Compound  Symmetry  Case  Method  Mean transverse strain [%]
tetragonal ordered HgS0.5Se0.5  P-4m2  +0.5% uniaxial deformation along [001]  DFT (PBEsol)  -0.215
rhombohedral nickel(II) carbonate  R-3c  -1% uniaxial deformation along [11-20]  r2SCAN meta-GGA  0.317
hexagonal cobalt monoselenide  P63/mmc  -3.6% uniaxial deformation along [0001]  DFT (PBEsol)  1.133
tetragonal titanium iridium oxide TiIrO4  I-4m2  +1% uniaxial deformation along [110]  DFT (PBE)  -0.420
matlockite-type BaFBr  -  -1.2% uniaxial deformation along [110]  DFT (PBEsol)  0.390
rhombohedral potassium gold antimonide K3Au3Sb2  R-3m  +0.75% uniaxial deformation along [0001]  DFT (PBE)  -0.259
trigonal ordered Hg0.25Zn0.75S0.75Se0.25  P3m1  +3% uniaxial deformation along [1-100]  DFT (PBEsol)  -0.910
tetragonal Mn-Fe-Ni compound MnFeNi6  P4/mmm  +2% uniaxial deformation along [001]  DFT-LDA  -0.687